{"formula": "TiCo2Ga", "sg": "Fm-3m", "xc": "HSE12s", "remark": "doubtful", "density of states N(E) averaged over approximately EF ± 0.2 eV [states/eV per atom]": 0.363, "spin polarization around the Fermi energy [%]": -23.31, "maximum site-projected spin moment [μ_B]": 1.800}